Calculated properties

Task: estimate the r2SCAN result for MnPd4Au3 (I4/mmm, No. 139).
Answer: hyperbolic window width ΔE 0.00 eV, chroma C* 1, lightness in CIE L*a*b* colour space 81, red–green coordinate a* 1, color coordinate b* 1 and smallest principal value of ħω_p 5.29 eV

Task: estimate the r2SCAN+rVV10 result for AgSn2As3 (Cc, No. 9).
Answer: hyperbolic window width ΔE 0.00 eV, chroma C* 5, lightness in CIE L*a*b* colour space 67, red–green coordinate a* 2, color coordinate b* -4 and integrated solar absorptance A_sol of an optically flat surface 58 %

Task: estimate the r2SCAN result for Hf4ZrC5 (I4/m, No. 87).
Answer: hyperbolic window width ΔE 0.00 eV, chroma C* 4, lightness in CIE L*a*b* colour space 72, red–green coordinate a* 1, color coordinate b* 4 and smallest principal value of ħω_p 3.58 eV

Task: estimate the r2SCAN result for Zr3Cu2Zn (Fd-3m, No. 227).
Answer: hyperbolic window width ΔE 0.00 eV, chroma C* 10, lightness in CIE L*a*b* colour space 83, red–green coordinate a* -3, color coordinate b* 10 and smallest principal value of ħω_p 2.33 eV

Q: What does r2SCAN+D4 give for Pt5Ag7 (P-3m1, No. 164)?
A: The hyperbolic window width ΔE is 0.00 eV, the chroma C* is 8, the lightness in CIE L*a*b* colour space is 84, the red–green coordinate a* is 0.00, the color coordinate b* is 8 and the smallest principal value of ħω_p is 4.24 eV.

Task: estimate the r2SCAN result for B1 lanthanum monoselenide.
Answer: hyperbolic window width ΔE 0.00 eV, chroma C* 21, lightness in CIE L*a*b* colour space 60.6, red–green coordinate a* -11, color coordinate b* 18 and smallest principal value of ħω_p 5.46 eV

Q: What does r2SCAN give for Fe5Co4 (I4/mmm, No. 139)?
A: The hyperbolic window width ΔE is 0.00 eV, the chroma C* is 1, the lightness in CIE L*a*b* colour space is 76, the red–green coordinate a* is 1, the color coordinate b* is 1 and the smallest principal value of ħω_p is 6.40 eV.

Task: estimate the r2SCAN+rVV10 result for Ba2ZnIn3 (Cm, No. 8).
Answer: hyperbolic window width ΔE 0.00 eV, chroma C* 2, lightness in CIE L*a*b* colour space 78.8, red–green coordinate a* 1, color coordinate b* -2 and smallest principal value of ħω_p 2.81 eV

Q: What does r2SCAN give for MoCr5 (Cmmm)?
A: The hyperbolic window width ΔE is 0.00 eV, the chroma C* is 0.0, the lightness in CIE L*a*b* colour space is 80.3, the red–green coordinate a* is 0.00, the color coordinate b* is 0.0 and the smallest principal value of ħω_p is 2.92 eV.

Task: estimate the r2SCAN result for Heusler Rh2MnSn (Fm-3m, No. 225).
Answer: hyperbolic window width ΔE 0.00 eV, chroma C* 6, lightness in CIE L*a*b* colour space 72, red–green coordinate a* -2, color coordinate b* 5 and smallest principal value of ħω_p 4.86 eV

Q: What does r2SCAN give for AgCr2Te4 (Fd-3m, No. 227)?
A: The hyperbolic window width ΔE is 0.00 eV, the chroma C* is 4, the lightness in CIE L*a*b* colour space is 64, the red–green coordinate a* is -1, the color coordinate b* is -4 and the smallest principal value of ħω_p is 2.63 eV.

Task: estimate the r2SCAN result for La2GeSi2 (Cmcm, No. 63).
Answer: hyperbolic window width ΔE 0.00 eV, chroma C* 9, lightness in CIE L*a*b* colour space 77, red–green coordinate a* -3, color coordinate b* 8 and smallest principal value of ħω_p 2.14 eV

Q: What does r2SCAN give for Li8Pr7Ge10 (Cmmm)?
A: The hyperbolic window width ΔE is 0.00 eV, the chroma C* is 1, the lightness in CIE L*a*b* colour space is 74, the red–green coordinate a* is 0.00, the color coordinate b* is 1 and the smallest principal value of ħω_p is 1.16 eV.

Q: What does r2SCAN give for theta-dinickel silicide (P63/mmc, No. 194)?
A: The hyperbolic window width ΔE is 0.09 eV, the chroma C* is 9, the lightness in CIE L*a*b* colour space is 75, the red–green coordinate a* is 2, the color coordinate b* is 9 and the smallest principal value of ħω_p is 4.76 eV.

Task: estimate the r2SCAN result for Ti2SbP (P63/mmc, No. 194).
Answer: hyperbolic window width ΔE 0.00 eV, chroma C* 7, lightness in CIE L*a*b* colour space 72, red–green coordinate a* 4, color coordinate b* -6 and smallest principal value of ħω_p 2.31 eV

Task: estimate the r2SCAN+rVV10 result for Sr2SnBi2 (P4/mbm, No. 127).
Answer: hyperbolic window width ΔE 0.00 eV, chroma C* 3, lightness in CIE L*a*b* colour space 73, red–green coordinate a* -1, color coordinate b* 2 and smallest principal value of ħω_p 3.63 eV

Q: What does r2SCAN+rVV10 give for Pd5Pt2 (C2/m)?
A: The hyperbolic window width ΔE is 0.00 eV, the chroma C* is 4, the lightness in CIE L*a*b* colour space is 89, the red–green coordinate a* is 1, the color coordinate b* is 4 and the smallest principal value of ħω_p is 5.79 eV.

Task: estimate the r2SCAN result for Sc3Sn7 (Cmmm).
Answer: hyperbolic window width ΔE 0.00 eV, chroma C* 1, lightness in CIE L*a*b* colour space 84, red–green coordinate a* 1, color coordinate b* 0.0 and smallest principal value of ħω_p 2.86 eV

Q: What does r2SCAN give for CaGe (Cmcm)?
A: The hyperbolic window width ΔE is 0.01 eV, the chroma C* is 7, the lightness in CIE L*a*b* colour space is 71, the red–green coordinate a* is -7, the color coordinate b* is -2 and the smallest principal value of ħω_p is 2.08 eV.

Q: What does r2SCAN give for Ta2CN (P4/mmm, No. 123)?
A: The hyperbolic window width ΔE is 0.00 eV, the chroma C* is 11, the lightness in CIE L*a*b* colour space is 94, the red–green coordinate a* is -3, the color coordinate b* is 11 and the smallest principal value of ħω_p is 9.20 eV.

Q: What does r2SCAN give for Sc2TaCo3 (Cmmm, No. 65)?
A: The hyperbolic window width ΔE is 0.00 eV, the chroma C* is 4, the lightness in CIE L*a*b* colour space is 75, the red–green coordinate a* is -1, the color coordinate b* is -4 and the smallest principal value of ħω_p is 2.80 eV.

Q: What does r2SCAN give for Sc4GeS3 (I4/mmm, No. 139)?
A: The hyperbolic window width ΔE is 0.00 eV, the chroma C* is 3, the lightness in CIE L*a*b* colour space is 65, the red–green coordinate a* is -3, the color coordinate b* is 1 and the smallest principal value of ħω_p is 4.33 eV.

Q: What does r2SCAN give for Rh6Sn4B (P63/mmc)?
A: The hyperbolic window width ΔE is 0.00 eV, the chroma C* is 9, the lightness in CIE L*a*b* colour space is 82, the red–green coordinate a* is -3, the color coordinate b* is 8 and the smallest principal value of ħω_p is 2.00 eV.

Q: What does r2SCAN give for TaNb2VTe8 (R3m)?
A: The hyperbolic window width ΔE is 0.00 eV, the chroma C* is 2, the lightness in CIE L*a*b* colour space is 67, the red–green coordinate a* is -1, the color coordinate b* is -2 and the smallest principal value of ħω_p is 0.32 eV.